First-principles data

Mg2HfTiO6 (Ibca) / r2SCAN+U / compression modulus: 171 GPa
TlDyP2Se6 (P2_1, No. 4) / r2SCAN+rVV10 / compression modulus: 30 GPa
Ta5Cr2C5 (I4/mmm, No. 139) / DFT (r2SCAN) / compression modulus: 223 GPa
TaNiGa (Cmcm, No. 63) / DFT (r2SCAN) / compression modulus: 206 GPa
Ag2BeSiSe2S2 (Pc, No. 7) / r2SCAN+rVV10 / compression modulus: 70 GPa
Na4Ni5Nb2O12 (P2, No. 3) / r2SCAN+U / compression modulus: 122 GPa
Ba2NiRhP2 (Cmc2_1, No. 36) / DFT (r2SCAN) / compression modulus: 73 GPa
Ba4Zr3TiO12 (Im-3m, No. 229) / r2SCAN+rVV10 / compression modulus: 165 GPa